Calculated properties

crystal & symmetry & system & method & result \\
\hline
ordered YSc$_{0.5}$Ga$_{0.5}$N$_{2}$ & Pmmm, orthorhombic & cell parameters taken from Y$_{2}$ScInN$_{4}$ & HSE06 hybrid DFT & average nearest-neighbor distance 2.357 Å; mean Ga-site bond distance (CN = 6) 2.367 Å \\
LuCuO2 & R-3m & +2% biaxial strain in the (10-10) plane, other dimensions held & HSE06 hybrid DFT & average nearest-neighbor distance 1.957 Å; shortest Cu nearest-neighbour distance 1.856 Å; maximum distance from Cu to its first-shell neighbors 1.856 Å \\
Ba2TcH7 & Cm & +2.25% shear strain between [001] and [010] & DFT (PBEsol) & average nearest-neighbor distance 1.884 Å; shortest H nearest-neighbour distance 1.665 Å; maximum distance from H to its first-shell neighbors 1.970 Å \\
AsN$_{2}$SiTi$_{4}$ & P-6m2, hexagonal & cell parameters taken from Ti$_{4}$AuSiN$_{2}$ & r2SCAN meta-GGA & average nearest-neighbor distance 2.257 Å; mean As-site bond distance (CN = 12) 2.842 Å \\
WMo2Se2Te4 & P-6m2 & -4.5% biaxial strain in the (0001) plane, other dimensions held & r2SCAN+rVV10 & average nearest-neighbor distance 2.630 Å; shortest W nearest-neighbour distance 2.529 Å; maximum distance from W to its first-shell neighbors 2.529 Å \\
Sc$_{2}$Se$_{3}$ & P-3m1, trigonal & cell parameters taken from Sc$_{2}$S$_{3}$ & r2SCAN+D3(BJ) & average nearest-neighbor distance 2.590 Å; avg. 1NN shell distance (Se site) 2.652 Å \\
P$_{2}$V & C2/m, monoclinic & under uniaxial strain of +1.6% in the [001] direction, other dimensions fixed & r2SCAN meta-GGA & average nearest-neighbor distance 2.377 Å; shortest V nearest-neighbour distance 2.428 Å; maximum distance from V to its first-shell neighbors 3.112 Å \\
InN$_{3}$W & R3c, rhombohedral & cell parameters taken from YWN$_{3}$ & r2SCAN meta-GGA & average nearest-neighbor distance 1.943 Å; mean In-site bond distance (CN = 6) 2.323 Å \\
Ba$_{2}$Zn$_{3}$ & R-3m, rhombohedral & cell parameters taken from Ba$_{2}$Au$_{3}$ & r2SCAN meta-GGA & average nearest-neighbor distance 3.158 Å; avg. 1NN shell distance (Zn site) 3.104 Å \\
NbP & Pnma, orthorhombic & cell parameters taken from WP & DFT (PBEsol) & average nearest-neighbor distance 2.426 Å; mean Nb-site bond distance (CN = 6) 2.489 Å \\
Ge$_{4}$SiSn$_{7}$ & P3m1, trigonal & +2.4% equibiaxial strain in (0001), other strain components zero & r2SCAN meta-GGA & average nearest-neighbor distance 2.690 Å; shortest Sn nearest-neighbour distance 2.634 Å; maximum distance from Sn to its first-shell neighbors 2.842 Å \\
AgBr$_{2}$Cs & R-3m, rhombohedral & cell parameters taken from RbAgBr$_{2}$ & r2SCAN meta-GGA & average nearest-neighbor distance 3.039 Å; mean Cs-site bond distance (CN = 6) 3.442 Å \\